crystal & symmetry & case & theory & remark & ε$_⊥$ (normal to the (001) plane) [%] \\
\hline
HfZr$_2$NbO$_8$ & No. 115 & under biaxial strain of +1.5% in the (001) plane & PBE & - & -0.637 \\
Fe2Pt3Co3 & P4mm & +2.4% biaxial strain in the (001) plane & PBEsol & - & -3.050 \\
Ca2H2ClBr & P4mm & -1% biaxial strain in the (001) plane & PBE+D3(BJ) & - & 1.898 \\
rutile-type NiF$_2$ & - & under biaxial strain of +2% in the (001) plane & PBEsol & doubtful & -2.233 \\
Na5AuO2S & P4/mmm & -2.4% biaxial strain in the (001) plane & PBE & - & 1.202 \\
Sr$_3$HfTi$_2$O$_9$ & No. 123 & under biaxial strain of +1% in the (001) plane & PBE & - & -0.509 \\
α-LiFeO2-type LiInO$_2$ & - & under biaxial strain of -1.5% in the (001) plane & PBEsol & - & 2.753 \\
Zn2SSe & P-4m2 & +2% biaxial strain in the (001) plane & PBE & - & -2.290 \\
AuAlTeSe & No. 129 & under biaxial strain of -1.5% in the (001) plane & rev-vdW-DF2 & - & 2.221 \\
B2AsSb & P-4m2 & +1% biaxial strain in the (001) plane & PBE & - & -0.530 \\
ordered In$_{0.5}$Sc$_{0.5}$N & No. 115 & under biaxial strain of -1% in the (001) plane & PBEsol & - & 1.437 \\
Ba$_2$SrTi$_3$O$_9$ & No. 99 & under biaxial strain of -0.8% in the (001) plane & PBE & - & 1.422 \\
anti-Ruddlesden-Popper Sr$_4$P$_2$O & - & under biaxial strain of +3% in the (001) plane & PBE & - & -1.479 \\
BaSrIrO4 & I4mm & -1.2% biaxial strain in the (001) plane & PBEsol & - & 0.688 \\
WGeSi & No. 107 & under biaxial strain of +1.5% in the (001) plane & PBEsol & - & -0.603 \\
KLaZr$_2$O$_6$ & No. 121 & under biaxial strain of -2.4% in the (001) plane & r2SCAN & - & 1.761 \\
GeSiN$_2$O & No. 8 & under biaxial strain of -3.6% in the (001) plane & PBEsol & - & 1.802 \\
Sr$_2$NbTiO$_6$ & No. 123 & under biaxial strain of -1% in the (001) plane & PBEsol & - & 0.546 \\
Ga$_4$NPAs$_2$ & No. 82 & under biaxial strain of +2% in the (001) plane & PBEsol & - & -2.056 \\
CuAu-I ordered In$_{0.5}$Ga$_{0.5}$As & - & under biaxial strain of +1.5% in the (001) plane & PBE & - & -1.496 \\
CoAgAl$_2$ & No. 123 & under biaxial strain of -1% in the (001) plane & PBEsol & - & 1.713 \\
Cu2ZnSnS4 & I-4 & +1.6% biaxial strain in the (001) plane & PBEsol & - & -2.067 \\
L10 NiFe & - & under biaxial strain of +1.2% in the (001) plane & PBEsol & - & -1.182 \\
Cu$_{10}$Hg$_2$Sb$_4$S$_{13}$ & No. 121 & under biaxial strain of -2% in the (001) plane & PBEsol & - & 2.733 \\
δ′-Ti$_2$N & No. 141 & under biaxial strain of +1.6% in the (001) plane & PBE & - & -0.951 \\
VO$_2$(R) & - & under biaxial strain of +1.6% in the (001) plane & PBEsol & - & -1.135 \\
NaCuO & No. 139 & under biaxial strain of -3.6% in the (001) plane & PBE & doubtful & 2.095 \\
SnSi$_2$Ge$_3$ & No. 119 & under biaxial strain of -1.5% in the (001) plane & PBEsol & - & 1.201 \\
Cs$_2$HgO$_2$ & No. 139 & under biaxial strain of -2% in the (001) plane & PBE & - & 1.480 \\
MnFeCo3Ni3 & P4mm & +2.25% biaxial strain in the (001) plane & PBEsol & - & -2.486 \\
Hf$_2$CN & No. 123 & under biaxial strain of -2.4% in the (001) plane & PBEsol & - & 0.905 \\
Ru4RhCoAl6 & P4mm & +1.5% biaxial strain in the (001) plane & PBEsol & - & -1.133 \\